According to DFT (r2SCAN), the (001) surface of Ag5Al6 (space group C2/m) (13.3 Å film) has a mean NN distance of 2.777 Å, a film thickness (nucleus to nucleus) of 12.38 Å and a smallest interatomic separation of 2.768 Å. According to DFT (r2SCAN), the (100) surface of TiNb5 (space group Cmmm) (4.6 Å film) has a mean NN distance of 2.681 Å, a film thickness (nucleus to nucleus) of 2.187 Å and a smallest interatomic separation of 2.675 Å. According to DFT (r2SCAN), the (010) surface of PbGe2F6 (space group C2/m) (6.9 Å film) has a mean NN distance of 1.929 Å, a film thickness (nucleus to nucleus) of 5.687 Å and a smallest interatomic separation of 1.848 Å. At the hybrid DFT (HSE06) level, the (010) surface of Sc2InAl2N5 (space group Imm2) (6.6 Å film) shows a mean NN distance of 2.114 Å, a film thickness (nucleus to nucleus) of 4.551 Å and a smallest interatomic separation of 1.994 Å. According to DFT (r2SCAN), the (101) PtAuSn4 surface (space group No. 123) (thickness t = 7.6 Å) has a mean NN distance of 2.796 Å, a film thickness (nucleus to nucleus) of 5.762 Å and a smallest interatomic separation of 2.727 Å. According to hybrid DFT (HSE06), the (11-20) surface of KLuO2 (space group R-3m) (8.4 Å film) has a mean NN distance of 2.297 Å, a film thickness (nucleus to nucleus) of 7.337 Å and a smallest interatomic separation of 2.092 Å. According to DFT (PBEsol), the (10-10) UPtAl surface (space group No. 189) (thickness t = 11.9 Å) has a mean NN distance of 2.690 Å, a film thickness (nucleus to nucleus) of 10.63 Å and a smallest interatomic separation of 2.588 Å. At the hybrid DFT (HSE06) level, the (100) RbLiCl2 surface (space group No. 129) (thickness t = 11.8 Å) shows a mean NN distance of 2.589 Å, a film thickness (nucleus to nucleus) of 9.938 Å and a smallest interatomic separation of 2.275 Å. At the DFT (r2SCAN) level, the (010) In4NP2As surface (space group No. 8) (thickness t = 10.1 Å) shows a mean NN distance of 2.348 Å, a film thickness (nucleus to nucleus) of 9.095 Å and a smallest interatomic separation of 2.072 Å. At the r²SCAN+rVV10 level, a 2D form of SnGeS2Se2 (space group No. 11) (1 monolayer) shows a mean NN distance of 2.509 Å, a z_max − z_min of the atomic positions of 2.990 Å, a lattice parameter a of 3.622 Å and a unit-cell parameter b of 6.284 Å. According to DFT (r2SCAN), the (010) TiTaO4 surface (space group No. 13) (thickness t = 16.9 Å) has a mean NN distance of 1.928 Å, a film thickness (nucleus to nucleus) of 15.70 Å and a smallest interatomic separation of 1.858 Å. According to DFT (r2SCAN), the (100) TaNb8 surface (space group No. 139) (thickness t = 19.6 Å) has a mean NN distance of 2.814 Å, a film thickness (nucleus to nucleus) of 17.85 Å and a smallest interatomic separation of 2.740 Å.